Computed values

With r²SCAN, we obtain for K2BaSrI6 [C2/m] a mean electronic dielectric constant ε<sub>∞</sub> of 3.133 and a long-wavelength refractive index n<sub>∞</sub> averaged over polarisation directions of 1.770.
Calculations on AuAg<sub>3</sub>CsRbAs<sub>2</sub> [Cm, No. 8] (on the lattice of RbCsAg3AuP2) with r²SCAN (remark: doubtful) yield a mean electronic dielectric constant ε<sub>∞</sub> of 7.968 and a long-wavelength refractive index n<sub>∞</sub> averaged over polarisation directions of 2.823.
Calculations on LaCN<sub>2</sub>F [P2<sub>1</sub>/m, No. 11] with r²SCAN yield a mean electronic dielectric constant ε<sub>∞</sub> of 4.021 and a long-wavelength refractive index n<sub>∞</sub> averaged over polarisation directions of 2.005.
Calculations on BeAg2I3Br [Cm] with r²SCAN yield a mean electronic dielectric constant ε<sub>∞</sub> of 3.981 and a long-wavelength refractive index n<sub>∞</sub> averaged over polarisation directions of 1.995.
Calculations on GaAl<sub>3</sub>Te<sub>6</sub> [P1, No. 1] with r²SCAN (remark: doubtful) yield a mean electronic dielectric constant ε<sub>∞</sub> of 7.442 and a long-wavelength refractive index n<sub>∞</sub> averaged over polarisation directions of 2.728.
Calculations on BeSrAsH [P3m1, No. 156] with PBEsol+D3(BJ) yield a mean electronic dielectric constant ε<sub>∞</sub> of 8.969 and a long-wavelength refractive index n<sub>∞</sub> averaged over polarisation directions of 2.995.
Calculations on AgK<sub>2</sub>SbO<sub>4</sub> [I-4, No. 82] (-2% biaxial strain in the (001) plane) with r²SCAN (remark: doubtful) yield a mean electronic dielectric constant ε<sub>∞</sub> of 3.305 and a long-wavelength refractive index n<sub>∞</sub> averaged over polarisation directions of 1.818.
With r²SCAN, we obtain for GaAuSe<sub>2</sub> [I-42m, No. 121] a mean electronic dielectric constant ε<sub>∞</sub> of 7.049 and a long-wavelength refractive index n<sub>∞</sub> averaged over polarisation directions of 2.655.
Calculations on B<sub>6</sub>SbP<sub>5</sub> [P31m, No. 157] with r2SCAN+D3(BJ) (remark: doubtful) yield a mean electronic dielectric constant ε<sub>∞</sub> of 9.292 and a long-wavelength refractive index n<sub>∞</sub> averaged over polarisation directions of 3.048.
With GGA-PBEsol, we obtain for Cd<sub>2</sub>GeO<sub>4</sub> [C2/m, No. 12] (remark: doubtful) a mean electronic dielectric constant ε<sub>∞</sub> of 6.096 and a long-wavelength refractive index n<sub>∞</sub> averaged over polarisation directions of 2.469.
Calculations on B<sub>2</sub>PAs [P-4m2, No. 115] (at 8 GPa) with LDA (remark: doubtful) yield a mean electronic dielectric constant ε<sub>∞</sub> of 9.453 and a long-wavelength refractive index n<sub>∞</sub> averaged over polarisation directions of 3.075.
With HLE16, we obtain for MoO3 [P63] (-2.4% biaxial strain in the (10-10) plane) a mean electronic dielectric constant ε<sub>∞</sub> of 6.140 and a long-wavelength refractive index n<sub>∞</sub> averaged over polarisation directions of 2.478. In experiments on unstrained MoO3 (Pnma), the electronic permittivity is 5.31 and the refractive index is 2.3.
With GGA-PBEsol, we obtain for BaHAt [P4/nmm, No. 129] a mean electronic dielectric constant ε<sub>∞</sub> of 5.429, a long-wavelength refractive index n<sub>∞</sub> averaged over polarisation directions of 2.330 and a birefringence Δn (n<sub>e</sub> − n<sub>o</sub>) of 0.029.
With HLE16, we obtain for tialite (TiAl<sub>2</sub>O<sub>5</sub>) a mean electronic dielectric constant ε<sub>∞</sub> of 3.930 and a long-wavelength refractive index n<sub>∞</sub> averaged over polarisation directions of 1.982. In the lab, it shows a refractive index of 1.98 (orthorhombic, at 589 nm, least principal value).
Calculations on InKCs<sub>2</sub>Br<sub>3</sub>Cl [Pm, No. 6] with GGA-PBEsol yield a mean electronic dielectric constant ε<sub>∞</sub> of 3.191 and a long-wavelength refractive index n<sub>∞</sub> averaged over polarisation directions of 1.786.
Calculations on Cs2Li2PtO4 [C2/m] with GGA-PBEsol (remark: doubtful) yield a mean electronic dielectric constant ε<sub>∞</sub> of 5.331 and a long-wavelength refractive index n<sub>∞</sub> averaged over polarisation directions of 2.309.
Calculations on In<sub>2</sub>S<sub>3</sub> [C2/m, No. 12] (+3% biaxial strain in the (001) plane) with r2SCAN+D3(BJ) yield a mean electronic dielectric constant ε<sub>∞</sub> of 6.995 and a long-wavelength refractive index n<sub>∞</sub> averaged over polarisation directions of 2.645. Measurements on In2S3 (γ, P-3m1) find a refractive index of 2.84 (300 K, Sb-doped). Measurements on unstrained In2S3 (I41/amd) find an electronic permittivity of 6.5.
With GGA-PBEsol, we obtain for CaMgAsN3 [P21] a mean electronic dielectric constant ε<sub>∞</sub> of 4.985 and a long-wavelength refractive index n<sub>∞</sub> averaged over polarisation directions of 2.233.
Calculations on BiLaLi<sub>2</sub>Te<sub>4</sub> [P2/m, No. 10] with r²SCAN yield a mean electronic dielectric constant ε<sub>∞</sub> of 10.07 and a long-wavelength refractive index n<sub>∞</sub> averaged over polarisation directions of 3.173.
Calculations on SrGeAs<sub>2</sub>O<sub>8</sub> [C2/m, No. 12] (on the lattice of BaGeAs2O8) with r²SCAN yield a mean electronic dielectric constant ε<sub>∞</sub> of 3.047 and a long-wavelength refractive index n<sub>∞</sub> averaged over polarisation directions of 1.746.
Calculations on InScY<sub>2</sub>N<sub>4</sub> [Cmmm, No. 65] (+2.4% biaxial strain in the (001) plane, other dimensions held) with GGA-PBEsol (remark: doubtful) yield a mean electronic dielectric constant ε<sub>∞</sub> of 10.39 and a long-wavelength refractive index n<sub>∞</sub> averaged over polarisation directions of 3.223.
Calculations on Li<sub>6</sub>AsP [P-3m1, No. 164] (2 + 2 superlattice) with GGA-PBEsol yield a mean electronic dielectric constant ε<sub>∞</sub> of 7.283 and a long-wavelength refractive index n<sub>∞</sub> averaged over polarisation directions of 2.699.
Calculations on SnSrLi<sub>2</sub>TeSe<sub>3</sub> [Cm, No. 8] with GGA-PBEsol (remark: doubtful) yield a mean electronic dielectric constant ε<sub>∞</sub> of 6.990 and a long-wavelength refractive index n<sub>∞</sub> averaged over polarisation directions of 2.644.
With r²SCAN, we obtain for W<sub>2</sub>MgCaO<sub>8</sub> [I-4, No. 82] a mean electronic dielectric constant ε<sub>∞</sub> of 3.778, a long-wavelength refractive index n<sub>∞</sub> averaged over polarisation directions of 1.944 and a birefringence Δn (n<sub>e</sub> − n<sub>o</sub>) of 0.014.